Simulation summary

hybrid DFT (HSE06) run on ordered In0.375Al0.625P0.125As0.875 (Pm), neutral P interstitial, cell size N_atoms = 32 finished: calculated largest gap near EF = 0.576 eV, calculated energy gap between occupied and unoccupied states = 0.000 eV